Computed values

| crystal | space group | case | method | d_min(Sb–As), q = +2 [Å] | off-centre displacement of the Sb atom at charge +2 [Å] | d_min(Sb–As), q = -1 [Å] | off-centre displacement of the Sb atom at charge -1 [Å] |
|---|---|---|---|---|---|---|---|
| luzonite Ga3AlAs4 | P-43m | Sb on Al's site, an ordered alloy | DD-RSH-CAM | 2.59 | 0.00 | 2.64 | 0.97 |